Calculated properties

Crystal; Space group; Functional; Result
NiAuSe2; R-3m; DFT (r2SCAN); largest spin magnetic moment in an atom-centered sphere 0.81 Bohr magnetons
TlInThCl6; P-31c; r2SCAN+rVV10; "abs(CQ) for Cl 6.48 MHz; Cl NQR frequency ν_NQR (highest line) 3.38 MHz"